According to PBEsol on rescaled r2SCAN geometries, one S atom captured by the C monovacancy in tungsten carbide (WC) [P-6m2] (S next to 6 W and 8 C, including the vacancy's formation, S taken from H2S with release of H2, removed C referred to the pure element) (remark: not checked against measurements) has an E_sol (no ZPE) of 0.86 eV and an energy of solution corrected for zero-point vibrations using r2SCAN frequencies of 0.81 eV. According to r2SCAN with HSE06 band edges, a Mn dopant on a Li site in rhombohedral lithium niobate [R3c] (remark: less sure for a partly filled d or f shell; an unsure finite-size correction; the carriers may be the host's own; a charge may not be stable; the host's gap is unsure; this method missed its lab check) has a (6+/5+) transition level above the valence band of 0.46 eV and a (6+/5+) transition level below the conduction band of 4.57 eV. At the optB88-vdW//rev-vdW-DF2 level, Ir(CH₂CHCH₂)(CO)₃* + O* → Ir(CH₂CCH₂)(CO)₃* + OH* over Ir(211) at an O precoverage of 7.7 per nm² (1.82 nm² cell) (remark: the same calculation in rev-vdW-DF2 missed its lab check on clean surfaces' barriers; an adsorbed state may be short-lived; it may split as it lands; the barrier may be too high, as the path starts above the reactants' lowest state) shows a barrier height from the separately adsorbed reactants of 2.06 eV. At the r2SCAN level, a Ga atom (bonded to 4 O; 3.67 Å from the defect) at an O vacancy holding one H (charge -1; as H on metal; the missing O was bonded to 3 Ga; nearest metals Ga at 1.5 Å, Ga at 1.8 Å, Ga at 2.2 Å, Ga at 3.3 Å and Ga at 3.4 Å) in glassy Ga₂O₃ (remark: not checked against measurements; a learned potential made the glass; metals trap two of the electrons; without the cell's charged background, about 0.2 eV higher per unit of positive charge; with the core hole its sign may differ) shows a ΔEB(Ga 1s, initial state) with respect to the pristine-film Ga average of 0.27 eV and an initial-state Ga 1s core-level binding energy shift relative to the same atom in the defect-free structure of -0.12 eV.